First-principles data

crystal & system & functional & remark & result \\
\hline
cleavage of the Si-N bond in Si(NHSiH$_{3}$)$_{2}$(NH$_{2}$)-NHSiH$_{3}$ (Si3N4 cluster model) by aqueous F⁻ in the presence of NH$_{4}$⁺ & 3 extra explicit H2O, [preassociated etchant] = 1 M, associative mechanism & r²SCAN-D4/SMD//B3LYP-D4 & this method missed its lab check & G(reactant complex) − G(separated reactants) at 25 °C 21.7 kJ/mol; relative Gibbs energy of TS1 (Si-F formation, 25 °C, separated reactants taken as zero) 47.8 kJ/mol; ΔG(INT1, adduct) at 25 °C relative to separated reactants -13.7 kJ/mol; Gibbs energy ΔG of the 2nd intermediate (addition complex) relative to the infinitely separated reactants at 25 °C 26.9 kJ/mol; Gibbs free energy change at 25 °C from the isolated reactants to the third transition state (transfer of hydrogen) 31.6 kJ/mol; Gibbs free energy of the third intermediate (adduct) relative to the separated reactants at 25 °C 16.9 kJ/mol \\
acidic H$_{3}$O⁺-promoted hydrolysis of GeH$_{2}$(OH)-GeH$_{3}$ in water breaking the Ge-Ge bond (cluster model of Ge) & microsolvated by 3 additional H2O, c(etchant) = 1 mol/L, direct path without an adduct & LC-ωPBE-D3(BJ)/SMD//B3LYP-D4 & this method missed its lab check; probably too high, as the hydronium must stay beside the bond & G(reactant complex) − G(separated reactants) at 25 °C 21.1 kJ/mol; relative free energy of the transition state with respect to the separated reactants, Ge-O forms, Ge-Ge breaks and H transfers, 25 °C 194.6 kJ/mol; ΔG of the product complex vs. separated reactants (25 °C) 22.1 kJ/mol \\
Si–O bond cleavage in Si(OH)$_{2}$F-OSi(OH)$_{3}$ (a cluster model of SiO$_{2}$) by H$_{3}$PO$_{4}$ in aqueous solution & no extra explicit H2O, [etchant] = 1 M, associative mechanism & LC-ωPBE-D3(BJ)/SMD//B3LYP-D4 & this method missed its lab check & G(reactant complex) − G(separated reactants) at 25 °C 0.9 kJ/mol; relative Gibbs energy of TS1 (Si-O formation, 25 °C, separated reactants taken as zero) 27.0 kJ/mol; ΔG(INT1, adduct) at 25 °C relative to separated reactants 19.1 kJ/mol; Gibbs energy ΔG of transition state 2 (transfer of hydrogen) relative to the infinitely separated reactants at 25 °C 56.9 kJ/mol; Gibbs energy ΔG of the 2nd intermediate (addition complex) relative to the infinitely separated reactants at 25 °C 51.5 kJ/mol; ΔG‡ for Si-O bond cleavage via TS3 measured from the separated reactants at 25 °C 55.2 kJ/mol \\
aqueous HF$_{2}$⁻ etch step that cleaves the Si-H bond of SiH(NH$_{2}$)$_{2}$-H (a cluster representing H-rich nitride or polysilazane) & extra explicit waters: 3, etchant: 1 M, mechanism: associative & ωB97M-V/SMD//B3LYP-D4 & this method missed its lab check & G(reactant complex) − G(separated reactants) at 25 °C 27.9 kJ/mol; relative Gibbs energy of TS1 (Si-F formation, 25 °C, separated reactants taken as zero) 32.3 kJ/mol; ΔG(INT1, adduct) at 25 °C relative to separated reactants -24.3 kJ/mol; Gibbs free energy of TS2 (Si–O bond formation and 2 H transfers) relative to the separated reactants at 25 °C 39.8 kJ/mol; Gibbs energy ΔG of the 2nd intermediate (addition complex) relative to the infinitely separated reactants at 25 °C -45.4 kJ/mol; ΔG‡ for Si-H bond cleavage via TS3 measured from the separated reactants at 25 °C 42.9 kJ/mol \\
the aqueous cleavage of the Si-Si bond of Si(OH)3-SiH(SiH3)2 (a cluster model of silicon) by F⁻ & 3 further explicit waters, etchant at 1 mol/L, associative path & PBE0-D3(BJ)/SMD//B3LYP-D4 & this method missed its lab check & G(reactant complex) − G(separated reactants) at 25 °C 8.8 kJ/mol; relative Gibbs energy of TS1 (Si-F formation, 25 °C, separated reactants taken as zero) 44.3 kJ/mol; ΔG(INT1, adduct) at 25 °C relative to separated reactants 31.7 kJ/mol; ΔG‡ of TS2 (Si–Si scission, 25 °C) measured from the separated reactants 34.5 kJ/mol; Gibbs free energy of the second intermediate (bond cleaved, new group on the central atom) relative to the separated reactants at 25 °C 1.3 kJ/mol; Gibbs free energy change at 25 °C from the isolated reactants to the third transition state (transfer of hydrogen) 12.3 kJ/mol \\
aqueous cleavage of the Si-H bond of Si(CH3)3-H (a cluster model of hydrogen-rich SiC or SiCO) by water & +3 explicit H2O, pure H2O, direct, no adduct & PBE0-D3(BJ)/SMD//B3LYP-D4 & this method missed its lab check & G(reactant complex) − G(separated reactants) at 25 °C 19.4 kJ/mol; Gibbs free energy of the first transition state (Si-O bond formation and Si-H bond cleavage) relative to the separated reactants at 25 °C 157.1 kJ/mol; free energy at 25 °C of the bond-cleaved intermediate with a new group on the centre, relative to the isolated reactants 145.6 kJ/mol; Gibbs energy ΔG of transition state 2 (transfer of hydrogen) relative to the infinitely separated reactants at 25 °C 160.5 kJ/mol; ΔG of the product complex vs. separated reactants (25 °C) -53.7 kJ/mol \\
scission of the B–O bond in the borosilicate glass model cluster B(OH)F-OSi(OH)$_{3}$ by aqueous H$_{2}$PO$_{4}$⁻ & extra explicit waters: 3, etchant: 1 M, mechanism: associative & ωB97M-V/SMD//B3LYP-D4 & this method missed its lab check & G(reactant complex) − G(separated reactants) at 25 °C 2.0 kJ/mol; ΔG(separated reactants → intermediate adduct) at 25 °C -23.8 kJ/mol; Gibbs free energy ΔG at 25 °C of the second transition state, in which the B–O bond breaks and H is transferred, referenced to infinitely separated reactants 16.8 kJ/mol; ΔG of the product complex vs. separated reactants (25 °C) -9.0 kJ/mol \\
the aqueous cleavage of the Si-N bond of SiF3-N(SiH3)2 (a cluster model of silicon nitride) by acid hydrolysis with H3O⁺ & no further explicit waters, etchant at 1 mol/L, associative path & ωB97M-V/SMD//B3LYP-D4 & this method missed its lab check; with so few waters the separated reactants lie too high, so the etchant seems too reactive & G(reactant complex) − G(separated reactants) at 25 °C 31.0 kJ/mol; relative Gibbs energy of TS1 (Si-O formation, 25 °C, separated reactants taken as zero) 51.2 kJ/mol; ΔG(separated reactants → intermediate adduct) at 25 °C 17.9 kJ/mol; Gibbs free energy ΔG at 25 °C of the second transition state, in which the Si–N bond breaks and H is transferred, referenced to infinitely separated reactants 93.8 kJ/mol; ΔG of the product complex vs. separated reactants (25 °C) -43.2 kJ/mol \\
aqueous oxidation of an edge SiH(OH)-Si linkage in an H-terminated 10-atom Si cluster that represents the (100) surface, by H$_{2}$O$_{2}$ in the presence of HF & 3 extra explicit H2O, preassociated etchant at 1 mol/L, multistep oxidation & ωB97M-V/C-PCM//B3LYP-D4 & this method missed its lab check & G(reactant complex) − G(separated reactants) at 25 °C 20.8 kJ/mol; free energy of TS1 with respect to the isolated reactants at 25 °C (Si–O formation with 5 H transfers) 67.1 kJ/mol; ΔG(separated reactants → intermediate adduct) at 25 °C 36.0 kJ/mol; ΔG(TS2) vs. separated reactants (Si–O forming, Si–Si and O–O breaking, 3 H transfers, 25 °C) 75.2 kJ/mol; ΔG of the product complex vs. separated reactants (25 °C) -487.8 kJ/mol \\
wet-etch step in which aqueous OH⁻ breaks the Si-O bond of the SiO$_{2}$ cluster model SiF$_{3}$-OSi(OH)$_{3}$ & extra explicit waters: 2, etchant: 1 M, mechanism: associative & DLPNO-CCSD(T)/CBS//B3LYP-D4 plus ωB97M-V/SMD solvation & this method missed its lab check & G(reactant complex) − G(separated reactants) at 25 °C -32.6 kJ/mol; relative Gibbs energy of TS1 (Si-O bond forming and H transfer, 25 °C, separated reactants taken as zero) -17.6 kJ/mol; ΔG(INT1, adduct) at 25 °C relative to separated reactants -94.2 kJ/mol; Gibbs energy ΔG of the 2nd intermediate (addition complex) relative to the infinitely separated reactants at 25 °C -52.4 kJ/mol; Gibbs free energy at 25 °C of the 3rd activated complex (Si-O bond scission plus 2 hydrogen transfers) minus that of the isolated reactants -7.6 kJ/mol; ΔG of the product complex vs. separated reactants (25 °C) -88.3 kJ/mol \\
Si–Ge bond cleavage in SiF$_{3}$-Ge(SiH$_{3}$)$_{3}$ (a cluster model of SiGe) by HF in aqueous solution & extra explicit waters: 3, etchant: 1 M, mechanism: associative & PBE0-D3(BJ)/SMD//B3LYP-D4 & this method missed its lab check & G(reactant complex) − G(separated reactants) at 25 °C 31.2 kJ/mol; ΔG(INT1, adduct) at 25 °C relative to separated reactants 4.8 kJ/mol; free energy of the second transition state (Si–Ge bond breaking) relative to the isolated reactants at 25 °C 65.7 kJ/mol; Gibbs free energy of the second intermediate (bond cleaved, new group on the central atom) relative to the separated reactants at 25 °C 60.5 kJ/mol; ΔG of the product complex vs. separated reactants (25 °C) -52.0 kJ/mol \\
the aqueous cleavage of the Si-O bond of Si(OH)F2-OSiH3 (a cluster model of SiO2) by OH⁻ & 4 further explicit waters, etchant at 1 mol/L, associative path & ωB97M-V/SMD//B3LYP-D4 & this method missed its lab check & G(reactant complex) − G(separated reactants) at 25 °C -41.1 kJ/mol; relative Gibbs energy of TS1 (Si-O bond forming and H transfer, 25 °C, separated reactants taken as zero) 13.0 kJ/mol; ΔG(INT1, adduct) at 25 °C relative to separated reactants 12.6 kJ/mol; Gibbs energy ΔG of the 2nd intermediate (addition complex) relative to the infinitely separated reactants at 25 °C -59.7 kJ/mol; ΔG‡ for Si-O bond cleavage via TS3 measured from the separated reactants at 25 °C 4.8 kJ/mol; ΔG of the product complex vs. separated reactants (25 °C) -31.9 kJ/mol \\